First-principles data

Calculations on AgCo4Ni (P-6m2) with r2SCAN+SOC yield an electronic density of states near the Fermi level (within about 0.2 eV) of 0.567 states/eV per atom, a largest local spin magnetic moment μ_spin of 1.879 Bohr magnetons and a maximum on-site orbital magnetic moment (absolute value) of 0.085 Bohr magnetons.